DFT results

O_i in the interfacial region of Al2O3 on Si(001), 0.5 Å into the amorphous Al2O3 from interface 2, the lower (001) face of Si against Al2O3, bonded to 2 Si at charge 0, bonded to 3 Al at charge -2
functional: hybrid DFT (HSE06)
remark: one site in one model; shallow levels aren't counted; includes a wider rearrangement of the stack; the defect moves or rebonds away from this site; its depth differs with its charge
stable charge state at the Si VBM: 0.00 e
charge state of lowest formation energy at the Si conduction band minimum: -2 e

gas-phase reaction MoCl2F3 + HF → MoClF4 + HCl
functional: ωB97M-V//ωB97X-D3(BJ)
remark: this method missed its lab check on activation energies
activation enthalpy at 298 K relative to the separated reactants on the doublet surface: -7.5 kJ mol⁻¹

monolayer MoS2, one impact of a neutral 25 eV Ne atom, incident along the normal, aimed at a point 0.1 Å from the highest Mo atom, on a line that passes 1.77 Å from S at the top and 1.80 Å from S at the top, slab at 0 K
functional: r²SCAN molecular dynamics
remark: not checked against measurements; one trajectory, not a mean
reflected Ne kinetic energy: 8.14 eV
final-to-initial energy ratio of scattered Ne: 32.6 %
exit angle of the scattered Ne from the surface normal: 2 °
angle between the incoming and outgoing velocity vectors of the reflected neon: 178 °

amorphous SiO2 surface with 4.1 OH groups per nm², band of the Si-O stretch of OH bonded to Si (mixed with the bend of OH bonded to Si; motion of the slab's own bonds; one mode per cell) at the reacting site after the step O-H* + (O)2MoCl3* → (O)3MoCl2* + HCl (earlier: MoCl5 binds at O-H and loses Cl as HCl, then the grafted group loses Cl as HCl to another O-H), in-plane cell area of 1.5 nm²
functional: r²SCAN+rVV10
remark: such values missed their lab check in r2SCAN+rVV10; one small patch, and a learned potential made the glass; the product may have lower forms
harmonic frequency: 1010 1/cm

non-crystalline In–Ga–Zn oxide with [In]:[Ga]:[Zn] = 5:1:6, metal with a share of the trapped electrons at interstitial H (charge -1; with two electrons trapped on metals)
functional: LAK ΔSCF on r²SCAN geometries
remark: not checked against measurements; a learned potential made the glass; without the cell's charged background, about 0.2 eV higher per unit of positive charge; most sites may ionize in a larger cell; some sites aren't minima in HSE06; most sites include a lasting rearrangement of the glass; most sites are probably less stable than at charge +1
ΔEB(In 3d) relative to the In average in the defect-free film (mean of 34 sites where the atom is In): -0.45 eV
minimum In 3d core-level binding-energy shift over 34 In sites (relative to the In mean in the defect-free film): -0.79 eV
In 3d chemical shift with respect to the average In 3d binding energy in the defect-free film, highest of 34 sites where that atom is indium: -0.10 eV
In 3d ⟨ΔEb⟩ over the 13 sites with bonds to 3 O (zero at the mean In binding energy of the film without defects): -0.43 eV
In 3d ⟨ΔEb⟩ over the 15 sites with bonds to 4 O (zero at the mean In binding energy of the film without defects): -0.43 eV
In 3d ⟨ΔEb⟩ over the 6 sites with bonds to 5 O (zero at the mean In binding energy of the film without defects): -0.53 eV

non-crystalline In–Ga–Zn oxide with [In]:[Ga]:[Zn] = 2:1:3, O atom (neighbours Ga at 1.85 Å (which has 4 O), Zn at 2.08 Å (4 O), Zn at 2.15 Å (4 O), In at 2.17 Å (6 O); 2.29 Å from the defect) at an O vacancy holding one H (charge +1; as H on metal; the missing O was bonded to 1 Ga and 2 Zn; nearest metals Ga at 1.8 Å, Zn at 1.9 Å, Zn at 2.1 Å, Zn at 2.9 Å and Ga at 3.3 Å)
functional: HSE06 on r²SCAN geometries
remark: such values missed their lab check; a learned potential made the glass; the sign means little, as η is near 1
NQCC C_Q for ¹⁷O: 3.13 MHz
asymmetry parameter of the nuclear quadrupole interaction: 0.88

hydroxyl-terminated α-Al2O3(0001) (15.3 μ-OH/nm²), band of the bend of CH bonded to two C and Ru (mixed with the skeletal bend at CH bonded to two C and Ru; the 5th highest in wavenumber of 7 such; 3 modes per cell) at the reacting site after the step Ru(chd)(CO)3 → Ru(chd)(CO)2* + CO (chd = 1,3-cyclohexadiene), in-plane cell area of 1.4 nm²
functional: DFT-PBEsol
remark: not checked against measurements; the product may have lower forms
IR intensity per cell with the field normal to the surface: 2.3 km/mol

bare Ir(111), band of the C-H stretch of CH3 bonded to O (the 3rd highest in wavenumber of 3 such; one mode per cell) at the reacting site before the step OMe* + H* → MeOH (earlier: MeOH dissociates at a bond to H), 1.0 nm² cell
functional: rev-vdW-DF2
remark: not checked against measurements
IR intensity per cell with the field normal to the surface: 0.6 km/mol